{"formula": "CuGeSiP₃", "sg": "Cm, #8", "case": "Cm configuration, 57% heteroatomic pairs", "xc": "PET-MAD-S 1.6 (machine-learned potential)", "volume per atom [Å3/atom]": 19}